Computed values

We ran r2SCAN+rVV10 on the band of the antisymmetric Si-N stretch of NH bonded to two Si (one mode per cell) at the reacting site before the step Ru(chd)(CO)3 → Ru(chd)(CO)2* + CO (chd = 1,3-cyclohexadiene) on β-Si3N4(0001) with 6.0 NH2 and 6.0 NH per nm² (1.5 nm² cell) and found that its ⟨d⟩ of the stretching bonds is 1.709 Å and its Cartesian interatomic force constant along the bond is 20.4 eV/Å².

When the etch step (*Ge)2(*GeH)Ge(SH) + HBr(g) → (*Ge)2(*GeH)GeBr + H2S(g) (HBr replacing SH) on Ge(100)-(2×1), with one SH and one H on each dimer, and every SH on the same side of the row (at the Ge that starts bonded to S at 2.27, Ge at 2.45, Ge at 2.46 and Ge at 2.51 Å, whose 2.27 Å bond breaks, 1.28 nm² cell) is calculated with RPBE//r2SCAN+rVV10 (remark: r2SCAN+rVV10 missed its lab check on barriers), the ΔE‡ relative to the adsorbed reactants is 0.83 eV, the barrier height relative to the separated reactants is 0.82 eV and the Ea,rev (from adsorbed products) is 1.10 eV.

We ran r2SCAN on r2SCAN+rVV10 geometries on Se-site-doped 2H-WSe₂ (P63/mmc) with an atomic ratio Cl/(Se + Cl) of 2.08% (6.7×10²⁰ cm⁻³) (non-SOC calculation, bulk layered phase, ordered array of charge-neutral dopants, undoped lattice constants from r2SCAN+rVV10) (remark: not checked against measurements) and found that its EV(doped) − EV(undoped) with the host cores aligned is -0.026 eV, its valence-band-edge spectral weight after doping is 99 %, its Cl character of the VBM is 0.2 %, its energy shift of the bottom of the conduction band on doping, with the cores of the host atoms lined up is -0.060 eV, its fraction of spectral weight preserved at the conduction band edge is 95 % and its Cl character at the bottom of the conduction band is 1.6 %.

We ran optB88-vdW//rev-vdW-DF2 on the SiH₃N(CH₃)₂* → SiH₂N(CH₃)₂* + H* step on a NiSi(111) slab with Ni/Si termination and 1.9 Me-amd per nm² already adsorbed (1.54 nm² cell, Me-amd: N,N'-dimethylacetamidinate) (remark: the same calculation in rev-vdW-DF2 missed its lab check on clean surfaces' barriers; the layer rearranges into a higher form than its reference, and a lower one may exist; an adsorbed state may be short-lived; the search may have missed a lower arrangement of the layer) and found that its reaction barrier measured from the adsorbed reactant is 0.39 eV.

We ran PBEsol on the band of the rock of CH3 bonded to Si (mixed with the rock of CH3 bonded to Mo and Si; the lower in wavenumber of 2 such; one mode per cell) at the reacting site before the step Cl* + SiMe3* → SiMe3Cl (earlier: SiMe3Cl dissociates at its bond to Cl) on pristine Mo(110) (1.1 nm² supercell) (remark: such values missed their lab check in r2SCAN+rVV10) and found that its harmonic vibrational frequency is 695 cm-1.

When the Cu(Mg) defect in ordered Mg₀.₅Zn₀.₅O in Pmc2₁, No. 26 (atomically ordered alloy, growth limit most favourable to defect formation, copper and magnesium chemical potentials of 0 and -4.38 eV, respectively, measured from the elements) is calculated with r2SCAN with HSE06 band edges (remark: the host itself is unstable; the chemical potentials are unsure; not checked against measurements), the defect formation energy of the +1 charge state for EF at the valence band edge is -0.65 eV, the defect formation energy of the 0 charge state for EF at the valence band edge is 0.65 eV, the defect formation energy of the -1 charge state for EF at the valence band edge is 3.94 eV and the formation energy for EF in the middle of the band gap is 0.65 eV.

We ran r2SCAN with a full core hole on an O atom (neighbours Ga at 1.91 Å (which has 4 O), Ga at 1.94 Å (5 O), Ga at 2.02 Å (4 O), Zn at 2.35 Å (4 O)) in amorphous Ga-Zn oxide (Ga:Zn = 1:2) (defect-free, quenched sample 7, rearranged to a lower form, 1 eV broadening, energy scale calibrated to ZnO's measured peak) (remark: not checked against measurements; a learned potential made the glass) and found that its σ_peak (O K-edge absorption, 1st of 2 peaks) is 1.24 Mb and its σ_abs at O K-edge peak 2 of 2 is 1.04 Mb.

When an O atom (bonded to 2 Ga and 1 Zn; 4.00 Å from the defect) at an O vacancy holding one H (charge +1; as H on metal; the missing O was bonded to 1 Ga and 3 Zn; nearest metals Zn at 2.0 Å, Zn at 2.0 Å, Ga at 2.1 Å, Zn at 2.1 Å and Ga at 3.2 Å) in amorphous ternary oxide containing gallium and zinc in a mole ratio of 1 to 1 is calculated with HSE06 on r2SCAN geometries (remark: such values missed their lab check; a learned potential made the glass), the ¹⁷O QCC (C_Q) is 6.24 MHz.

We ran r2SCAN+rVV10 on rescaled rev-vdW-DF2 geometries on substitutional Sc at the Ru site 4.2 Å below the Ru/Si-terminated (110) surface of CsCl-type RuSi (remark: the same calculation in rev-vdW-DF2 missed its lab check on pure metals) and found that its E_f(Sc_Ru) with respect to solid Sc and Ru is 1.67 eV.

We ran r2SCAN + one-dimensional multiphonon theory with HSE06 coupling on V(O)–Hᵢ in alpha-quartz SiO₂ in P3₂21, No. 154 (net magnetization 0 μB (q = +1), 1 μB (q = 0)) (remark: one charge is never the lowest (negative U); one vibration describes it poorly; such values missed their lab check badly, and real capture can be far faster) and found that its σp (direct multiphonon, 300 K, q = 0) is 1.4e-20 cm².

We ran LAK with a full core hole on r2SCAN geometries on an O atom (neighbours Ga at 1.87 Å (which has 4 O), Ga at 1.89 Å (4 O), Ga at 2.15 Å (5 O)) in amorphous ternary oxide containing gallium and zinc in a mole ratio of 2 to 1 (defect-free, melt-quenched sample 5, broadened by 1 eV, energy scale aligned to the experimental peak of ZnO) (remark: such values missed their lab check; a learned potential made the glass) and found that its X-ray absorption onset E_onset at the O K edge (0.25 Mb criterion) is 532.62 eV, its center of gravity of the O K-edge absorption from 528 to 548 eV is 538.49 eV, its oxygen K-edge absorption peak energy (1st of 2 peaks) is 534.5 eV and its E_peak (O K-edge XAS, 2nd of 2 peaks) is 538.0 eV.

When the gas-phase abstraction reaction between Sb(N(CH₃)₂)3 and chlorine atoms producing Sb(CH₃NCH₂)(N(CH₃)₂)2 plus HCl is calculated with PBE0-D3(BJ)//ωB97X-D3(BJ), the enthalpy change of the reaction at 298 K is -60.5 kJ mol⁻¹.

When wurtzite GaN with Ca on 25% of the cation sites and Nb on 12.5% of the cation sites (stress-free, one quasi-random Ga30Ca12Nb6N48 cell, single domain) is calculated with PBEsol (remark: not checked against measurements), the piezoelectric tensor component e31 is -0.66 C/m², the piezoelectric tensor component e15 is -0.36 C/m² and the clamped-film piezoelectric coefficient e31,f is -0.90 C/m².

When S trapped at a vacancy of Zr in ZrN in Fm-3m (S next to 1 N, including the vacancy's formation, S taken from H2S with release of H2, removed Zr referred to the pure element) is calculated with r2SCAN (remark: not checked against measurements), the solution energy E_sol excluding zero-point energy is 5.98 eV and the solution energy E_sol including zero-point energy is 5.90 eV.

When the reaction O-H* + TiBr4 → O-TiBr3* + HBr (first ligand exchange) on hydroxylated α-Al₂O₃(0001) (15.3 bridging OH nm⁻²) (1.37 nm² surface cell) is calculated with RPBE//r2SCAN+rVV10 (remark: not checked against measurements), the energy change on reactant adsorption (adsorbed minus separated) is 0.50 eV, the reaction energy after byproduct desorption, relative to the separated reactants is 0.47 eV, the reaction energy from separated reactants to separated products at the most favorable site found is -0.06 eV, the pre-desorption reaction energy E_rxn (vs. separated reactants) is 0.42 eV and the desorption energy E_des of the gaseous product is 0.05 eV.

We ran RPBE//rev-vdW-DF2 on the reaction Al(dmap)* → Al* + dmap* on Al/Cu-terminated θ-CuAl2(101) (dmap: 1-dimethylamino-2-propoxide) (remark: the saddle has no imaginary mode on a rigid slab) and found that its reaction barrier measured from the adsorbed reactant is 0.95 eV.

When an ordered monolayer of the phosphonic acid C18H39O3P (R-PO(OH)2 → RPO3H* + H*, R = octadecyl, H* on a surface anion) on bare tetragonal SrTiO3(001), TiO2-ended (4.95 molecules per nm², 3 per cell) is calculated with BEEF-vdW on rev-vdW-DF2 geometries (remark: this kind of calculation missed its lab check; such changes were mostly too negative), the WF shift vs. uncoated substrate (flat-band vacuum-level step) is -0.75 eV.

We ran r2SCAN+rVV10 on the reaction Zr-O + HBr → Zr-Br + H-O of one molecule with one Zr-O bond in ZrO₂ glass (transition state for attack at the Zr of one ZrO7 unit, on a typical 2.18 Å bond whose leaving O is shared by 3 Zr at 102° and 103° to it) (remark: a learned potential made the glass; other bonds change too; the attacked bond doesn't fully break) and found that its QTAIM charge of the attacked Zr center is 2.63 e, its q_Bader(leaving O) is -1.25 e, its net Bader charge on the reacting molecule's Br is -0.25 e and its net atomic charge of the transferred H from Bader analysis is 0.12 e.

We ran HSE06 ΔSCF on r2SCAN+rVV10 geometries on a Cl atom (bonded to In, and to Hf of the surface) of intact adsorbed InCl3 on a-HfO₂ with OH coverage of 6.7 nm⁻² (0.84 nm⁻² coverage) (remark: its lab check passed, but had no case like this; one small patch, and a learned potential made the glass) and found that its Cl 2p3/2 core-level binding energy (CLBE, from the surface's pre-adsorption vacuum level, aligned to one measured peak) is 203.29 eV.

When a lone Ir adatom on the H-terminated diamond(111) surface, one H per top-layer C atom is calculated with transition-state theory on HSE06//r2SCAN+rVV10 (remark: the same calculation in r2SCAN+rVV10 missed its lab check on barriers; it has partly or wholly broken a bond of the surface; the prefactor is assumed, and may be tenfold off), the rate constant k_hop(25 °C) per path, easiest direction is 5.8e-14 s⁻¹, the rate constant k_hop(100 °C) per path, easiest direction is 1.2e-08 s⁻¹, the rate constant k_hop(250 °C) per path, easiest direction is 0.016 s⁻¹ and the rate constant k_hop(400 °C) per path, easiest direction is 41 s⁻¹.

When a free-standing (011) film of 8 cation layers cut from monoclinic (P21/c) Hf0.5Zr0.5O2 (Hf and Zr in alternate planes, with 1 HF taken up on each face per 38 Å² cell) is calculated with PBEsol on r2SCAN+rVV10 geometries (remark: not checked against measurements; sensitive to the arrangement of H), the abs(E_vac(top face) − E_vac(bottom face)) is 0.05 eV.

We ran r2SCAN on Sb at an Zr site in a-Cu₅₀Zr₅₀ (sample mean, one value per site) (remark: this method missed its lab check; a learned potential made the glass; only 1 site gave a value; sites were chosen for an easy hop of the host's atom) and found that its vacancy-assisted diffusion activation energy measured from the Zr self-diffusion value (difference of migration barriers, less the binding to the vacancy) is 0.03 eV.

When the gas-phase protolysis In(CH3)2F + HF → In(CH3)F2 + CH4 is calculated with PW6B95-D3(BJ)//ωB97X-D3(BJ) (remark: the same calculation in ωB97M-V missed its lab check on activation energies), the enthalpy of the singlet transition state relative to the separated reactants at 298 K is 30.8 kJ mol⁻¹.

When the reaction Y(hfac)3* → Y(hfac)3(g) at the added Y atom (originally bonded to 6 F) on YF₃(010) carrying one additional YF₃ formula unit (surface unit cell of 1.66 nm²) is calculated with rev-vdW-DF2//r2SCAN+rVV10 (remark: not checked against measurements), the E_des of the etch product is 1.84 eV.

We ran r2SCAN on interstitial hydrogen near the interface of a HfO₂/SiO₂ stack on Si₀.₇₅Ge₀.₂₅(001) strained to the Si lattice (1.4 Å into amorphous SiO₂ from interface 1, the upper Si₀.₇₅Ge₀.₂₅(001) face against SiO₂, bonded to 2 Si at charge +1 and to 1 Si at charge -1) (remark: one site in one model; its rebonding leaves an atom further out short of a bond; its depth differs with its charge; the same calculation in HSE06 missed its lab check) and found that its defect transition level (+1/0) above EV of Si₀.₇₅Ge₀.₂₅ is 0.03 eV.

We ran RPBE on diffusion of the Si self-interstitial along the (114)[1-10] symmetric tilt grain boundary in C11b WSi2 (remark: not checked against measurements; may depend on the cell's width) and found that its migration barrier in the easiest direction minus the bulk's, plus the segregation energy is -3.65 eV.

We ran r2SCAN on W diffusion along the coincidence interface of Ru(0001) with Ti(0001) (matched at 16:13 surface cells, rotated by 13.9°, Ti strained by 2.2% and 2.2%) (remark: this method missed its lab check; an idealized interface) and found that its energy of W in the substitutional position above its ground-state configuration there is 0.00 eV.

We ran r2SCAN on PBEsol geometries on F randomly substituted for Si in NiSi₂ in Fm-3m, No. 225 (2.9 defects per 100 lattice sites, i.e. 4% of the Si sublattice) (remark: many defects may have changed form on relaxing; not fully relaxed) and found that its electronic density of states at the Fermi energy, N(EF) is 0.24 states/(eV atom).

We ran r2SCAN on r2SCAN+rVV10 geometries on a Si atom (in Cl3Si; bonded to 3 Cl, and to Si of the surface) of reacted SiCl4 (split into Cl3Si (on Si) and Cl (on Si)) on bare silicon (111) in the adatom and rest-atom (2×2) reconstruction (0.65 nm⁻² coverage) (remark: the real surface's full reconstruction is left out; other products may be lower) and found that its Si Bader charge (ground state) is 1.86 e, its Bader charge on Si in the core-hole state, including the charge of the hole is 1.34 e and its Bader electrons gained by the adsorbate upon core-hole creation (overestimates the charge transfer) is 0.54.

When ligand dissociation AlH(acac)* → acac* + AlH* on the (111) facet of Pt (acac: acetylacetonate) is calculated with rev-vdW-DF2 (remark: this method puts whole depositions too far uphill; a pose with a barely broken bond is lower), the ΔE_rxn (species adsorbed separately) is 1.17 eV.

We ran ωB97M-V/SMD//B3LYP-D4 on the cleavage of the Y–O bond by aqueous F⁻ in the Y(OH)F(H₂O)-OY(OH)₂(H₂O) cluster model of Y₂O₃ (microsolvated by 3 extra waters, 1 mol/L etchant, metal binds the entering ligand first) (remark: this method missed its lab check; the change with temperature is unreliable; rough, as its top isn't a saddle; the metal has fewer neighbors than in many solids, so may react far more easily than its film; the metal may hold too few waters; ωB97M-V's barriers on metals are below measured ones; forms with a further bridge, which can be much lower, were left out) and found that its largest free energy barrier at 80 °C measured from the reactants or any preceding minimum is 33.8 kJ mol⁻¹ and its base-10 logarithm of the per-bond Eyring rate in s⁻¹ at 80 °C and an etchant concentration of 1 mol L⁻¹ is 7.9.

When the reaction AlH(CH3)2* → AlH(CH3)* + CH3* on Al-terminated RuAl(100) precovered with 2.5 (EtCp) per nm² (1.61 nm² cell) is calculated with rev-vdW-DF2 (remark: the barrier may be too high, as the path starts above the reactants' lowest state; the layer rearranges into a higher form than its reference, and a lower one may exist; the search may have missed a lower arrangement of the layer; the barrier may be too low, as DFT didn't follow the whole path), the length of the breaking Al-C bond in the transition state is 3.45 Å, the rigid-slab imaginary frequency at the first-order saddle point, given as a positive number is 123 cm-1, the Bader charge on the adsorbate in the transition state (net) is -0.53 e and the ZPVE correction to the forward barrier height is -0.05 eV.